{"formula": "La2Pt4CuSi3", "sg": "C222, #21", "case": "In_{Si} (5-fold site), substitution level 1/9", "xc": "r2SCAN meta-GGA", "cell parameter a [Å]": 6.312, "b-axis length [Å]": 6.057, "cell parameter along the c axis [Å]": 9.798, "avg. dopant–NN distance (5 neighbors) [Å]": 2.733, "volumetric strain based on volume per atom [%]": 2.395}
{"formula": "V6WGe", "sg": "Pm-3, #200", "xc": "r2SCAN meta-GGA", "cell parameter a [Å]": 4.787}
{"formula": "beta-BeO", "case": "Rh_{Be}, substitution level 1/16", "xc": "HSE06 hybrid DFT", "cell parameter a [Å]": 4.692, "cell parameter along the c axis [Å]": 2.742, "avg. dopant–NN distance (4 neighbors) [Å]": 2.034, "volumetric strain based on volume per atom [%]": 6.391}
{"formula": "Co4Pt5Ni4", "sg": "P-1", "case": "Ru substituting for Co, 1 in 8", "xc": "DFT (PBEsol)", "cell parameter a [Å]": 3.662, "b-axis length [Å]": 6.902, "cell parameter along the c axis [Å]": 6.927, "avg. dopant–NN distance (12 neighbors) [Å]": 2.619, "volumetric strain based on volume per atom [%]": 0.956}
{"formula": "Pt", "sg": "I4/mmm, #139", "case": "Y_{Pt}, substitution level 1/36", "xc": "r2SCAN meta-GGA", "cell parameter a [Å]": 2.794, "cell parameter along the c axis [Å]": 3.972, "avg. dopant–NN distance (12 neighbors) [Å]": 2.825, "volumetric strain based on volume per atom [%]": 1.385}
{"formula": "TaRuSi", "sg": "Pnma, #62", "xc": "r2SCAN meta-GGA", "cell parameter a [Å]": 6.297, "b-axis length [Å]": 3.841, "cell parameter along the c axis [Å]": 7.241, "density [g/cm³]": 11.76, "mean NN distance [Å]": 2.492, "separation of the closest pair of atoms [Å]": 2.385}
{"formula": "La2Cu3AuAs4", "sg": "C222", "xc": "DFT (PBEsol)", "cell parameter a [Å]": 6.189, "b-axis length [Å]": 6.221, "cell parameter along the c axis [Å]": 9.687}
{"formula": "Ti2Pt2InSb", "sg": "I-42d", "xc": "r2SCAN meta-GGA", "cell parameter a [Å]": 6.185, "cell parameter along the c axis [Å]": 12.41}
{"formula": "tetragonal SrMoO4", "case": "K_{Sr}, substitution level 1/8", "xc": "r2SCAN meta-GGA", "cell parameter a [Å]": 5.431, "cell parameter along the c axis [Å]": 12.02, "avg. dopant–NN distance (8 neighbors) [Å]": 2.702, "volumetric strain based on volume per atom [%]": 1.036}
{"formula": "Co3PtAl4", "sg": "P4/mmm", "xc": "r2SCAN meta-GGA", "cell parameter a [Å]": 3.976, "cell parameter along the c axis [Å]": 6.114}
{"formula": "chalcopyrite ZnSnAs2", "case": "S_{As}, substitution level 1/16", "xc": "r2SCAN meta-GGA", "cell parameter a [Å]": 5.877, "cell parameter along the c axis [Å]": 11.75, "avg. dopant–NN distance (4 neighbors) [Å]": 2.549, "volumetric strain based on volume per atom [%]": 0.264}
{"formula": "Hf2Ta2S5Se3", "sg": "P3m1, #156", "xc": "r2SCAN+D3(BJ)", "cell parameter a [Å]": 3.545, "cell parameter along the c axis [Å]": 24.06}